Simulation summary

GGA-PBEsol run on ordered Hf0.5Ti0.5O2 (C2/m), (001) surface, 7.2 Å thick film finished: γ_surf = 0.87 J/m^2
PET-OMat-S+D3(BJ) (machine-learned potential) run on Zn4S3Se (P3m1), (11-20) surface, 5.7 Å film finished: γ_surf = 0.60 J/m^2